- copper (Fm-3m), Si-S pair (Si on Cu's site and S on Cu's site), separated by 3.79 Å, their lattice sites by 3.57 Å, 4 host atoms adjacent to both, 108-site supercell: PBEsol on rescaled r²SCAN geometries (remark: the same calculation in r2SCAN missed its lab check on indium's pairs in Cu and Ag) binding energy Eb (positive values indicate an attractive interaction) 0.014 eV
- amorphous InGaZnO4, Ga atom (neighbours O at 1.85, 1.86 and 1.97 Å; H at 1.55 Å; nearest metal Ga at 2.99 Å; 1.55 Å from the defect) at interstitial H (charge -1; as H on metal; nearest metals Ga at 1.6 Å, Zn at 2.9 Å, Ga at 3.2 Å, In at 3.2 Å and Ga at 3.3 Å): r2SCAN (remark: such values missed their lab check; a learned potential made the glass; usually not the lowest form at this charge) quadrupole interaction constant C_Q of the ⁷¹Ga nucleus 36.7 MHz, asymmetry parameter η of the electric field gradient tensor 0.44
- amorphous Al2O3 bearing 7.2 OH groups per square nanometer, C atom (in C2H2; bonded to H and C, and to Al of the surface) of reacted C2H2 (turned into C2H3O (with OH from the slab, on Al)), surface coverage 0.90 nm⁻²: r²SCAN+rVV10 (remark: one small patch, and a learned potential made the glass; the surface is metastable, as it has a lower form; other products may be lower) internuclear distance of the carbon-hydrogen bond 1.09 Å, bond length d(C-C) 1.33 Å, C(adsorbate)-Al(surface) bond distance 1.95 Å, height h above the top non-H atom of the adsorbate-free slab 0.1 Å
- hafnium silicate (I4_1/amd), point defect V_Hf, spin-polarized, total moment 1 μB at charge state +1 and 0 μB at charge state 0: DD-r²SCAN + one-dimensional multiphonon theory with HSE06 coupling (remark: the carrier changes its orbital on the way; from an extrapolated curve; near or past the s-wave limit, so it only shows fast capture; such values missed their lab check badly, and real capture can be far faster) hole-capture cross section of the 0 charge state at 300 K, direct multiphonon process 2.5e-14 cm²
- PdCaSi (P2_1/c), at the r2SCAN equilibrium geometry, lattice constants ordered b < a < c: HSE06 + Boltzmann transport with a constant mean free path (remark: not checked against measurements) transverse orbital magnetoresistance ratio averaged over three axes for field times mean free path of 100 T nm 1.6 %, transverse orbital magnetoresistance ratio averaged over three axes for field times mean free path of 1000 T nm 46 %, three-axis-averaged longitudinal orbital magnetoresistance at Bλ = 100 T·nm 0.76 %, three-axis-averaged longitudinal orbital magnetoresistance at Bλ = 1000 T·nm 16 %
- gas-phase reaction Ru(cyclo[CHCHCHCHN])(EtCp) + C6H5OH → Ru(OC6H5)(EtCp) + cyclo[CHCHCHCHNH], second reactant: a molecular model of a phenolic hydroxyl; surface modeled: an oxidised carbon mask, or a resist: transition-state theory with Eckart tunneling on ωB97M-V//ωB97X-D3(BJ) (remark: not checked against measurements) log10 rate constant (cm3 molecule-1 s-1, 100 °C, high-P limit) -28.7, log10 rate constant (cm3 molecule-1 s-1, 200 °C, high-P limit) -26.0, log10 rate constant (cm3 molecule-1 s-1, 300 °C, high-P limit) -24.2, log10 rate constant (cm3 molecule-1 s-1, 400 °C, high-P limit) -22.9
- Ge(100)-(2×1) with 0.5 ML SH and 0.5 ML H, one of each per dimer, every SH on the same side of the dimer row, reaction S-H* + SiMe3(NMe2) → S-SiMe3* + HNMe2 (first ligand exchange), 1.28 nm² surface cell: r²SCAN+rVV10 (remark: this method missed its lab check on barriers; a barrierless path may exist; a lower path may exist; the saddle covers only part of the step) barrier height with respect to an intermediate 0.74 eV, ETS relative to separated reactants 0.00 eV, reverse barrier height with respect to the products in their adsorbed state 0.81 eV, overall reaction barrier, maximum energy rise from any state to a subsequent state, including product desorption 0.74 eV
- freestanding (111)-oriented cubic Fm-3m HfO2 thin film with a thickness of 5 cation layers, at +1.5% biaxial strain, bare, held to its symmetry: r²SCAN+rVV10 (remark: not checked against measurements; keeps its phase only while its symmetry is held) mean cation–anion bond length in cation layer 1 (numbered from the surface, average of the two faces) 2.192 Å, mean cation–anion bond length in cation layer 2 (numbered from the surface, average of the two faces) 2.186 Å, mean cation–anion bond length in cation layer 3 (numbered from the surface, average of the two faces) 2.193 Å
- free pair of neutral nickel atoms, most stable electronic state found, E = 0 for the dissociated atoms: scalar-relativistic ωB97M-V (remark: not checked against measurements) interaction energy at a separation of 1.2 Å 27.21 eV, interaction energy at a separation of 1.3 Å 16.16 eV, interaction energy at a separation of 1.4 Å 9.215 eV, interaction energy at a separation of 1.5 Å 4.956 eV, interaction energy at a separation of 1.6 Å 2.283 eV, interaction energy at a separation of 1.8 Å -0.190 eV
- TaTiN2 (I4_1/amd), vacancy-mediated Ni diffusion, ordered-alloy cell, substitutional defect at N as a complex with a N monovacancy: PBEsol on r²SCAN geometries (remark: the same calculation in r2SCAN missed its lab check) activation energy of diffusion at a fixed vacancy concentration 2.20 eV
- the gas-phase ion-pair formation e⁻ + SnFCl → SnCl⁺ + F⁻ + e⁻: ωB97M-V//ωB97X-D3(BJ) (remark: not checked against measurements) reaction threshold energy from thermochemistry at 0 K 8.89 eV
- aqueous conversion of [BiCl(H2O)7]²⁺ (dodecahedral, singlet) to [BiCl(H2O)6]²⁺ (pentagonal bipyramidal, singlet), mass-balanced with liquid-phase water: PBE0-D3(BJ)/SMD//B3LYP-D4 with no outer waters (remark: not checked against measurements) standard free energy change ΔG° at 25 °C 9.2 kJ mol⁻¹
- an isolated pair of neutral Sr and Os atoms, lowest electronic state found, relative to the separate atoms: scalar-relativistic CCSD(T) (remark: not checked against measurements) interaction energy at a separation of 0.6 Å 1771.4 eV, interaction energy at a separation of 0.7 Å 1015.0 eV, interaction energy at a separation of 0.8 Å 609.2 eV, interaction energy at a separation of 0.9 Å 370.8 eV, interaction energy at a separation of 1 Å 227.4 eV
- Si–H bond cleavage in SiHF2-H by H2O in aqueous solution, 3 additional explicit water molecules, pure water, associative pathway, not the lowest one found: PBE0-D3(BJ)/SMD//B3LYP-D4 (remark: this method missed its lab check; rough, as a constrained structure stands in for a saddle) activation free energy at 25 °C (largest rise from the reactants or any earlier minimum) 58.5 kJ mol⁻¹
- zinc-blende gallium arsenide (F-43m), N interstitial migration, path: the lowest for long-range travel, charge 0: HSE06 E_mig 1.26 eV
- Si(100)-(2×1), with one H on each dimer atom, cell's unreacted Si-H bonds (4, held in place) around the step Si-H* + SiCl4 → Si-SiCl3* + HCl, 1.2 nm² cell: PBEsol Born charges (remark: not checked against measurements; the product may have lower forms; rough, from few k-points) sum of the infrared intensities of their stretching vibrations after the step, for light polarized along the surface normal 31 km/mol